First-principles data

[r2SCAN meta-GGA] Ni8SnAs2 (P-1), (001) surface, 12.0 Å film: surface formation energy = 1.60 J/m²
[r2SCAN+D3(BJ)-ATM] triclinic Na4MoN2O2 (P-1), Cl incorporated on the O sublattice (Cl_O) (4-fold site), site fraction 1/8: net spin magnetic moment per cell = 1 μ_B
[MACE-MPA-0 (machine-learned potential)] cubic K4MnCl6 (Im-3m), neutral vacancy on the Cl sublattice (V_Cl), 44-atom supercell, referenced to the pure elements: energy of formation = 2.83 eV
[optPBE-vdW] tetragonal Mg2Pd8Zn (P4/mmm), Pt incorporated on the Pd sublattice (Pt_Pd) (site 1 of 3), site fraction 1/32: DOS within ~0.4 eV of EF = 0.727 states/eV per atom
[r2SCAN meta-GGA] trigonal RhGe4 (P3121): DOS within ~0.4 eV of EF = 0.234 states/eV per atom
[r2SCAN meta-GGA] cubic ZrTa6W (Pm-3): cell volume per atom = 18.6 Å³ per atom
[HSE06 hybrid DFT] monoclinic Ti4CuSi4 (C2/m), neutral vacancy on the Ti sublattice (V_Ti) (7-fold site), 27-atom supercell, referenced to the pure elements (remark: doubtful: it includes the strain energy of another functional's geometry): energy of formation = 3.86 eV
[TASK] chalcopyrite CuBSe2, (110) face, film thickness 3.7 Å: calculated bandgap energy = 2.44 eV